When HgPt5Pd2 [I4/mmm] is calculated with DFT-r2SCAN, the V/N is 16 Å³ per atom. When ordered Mg$_{0.5}$Zn$_{0.5}$S$_{0.75}$Se$_{0.25}$ [R3m, #160] is calculated with DFT-PBEsol, the ΔE$_{f}$ is -1.0 eV atom⁻¹. When B$_{7}$N$_{5}$P$_{2}$ [R3m, #160] is calculated with GFN1-xTB (tight binding), the calculated energy gap is 1.1 eV. We ran rMS-RPBEl on As$_{2}$SSe$_{2}$ [C2/m, #12] (pressurized to 0.5 GPa) and found that its calculated direct band gap is 0.850 eV.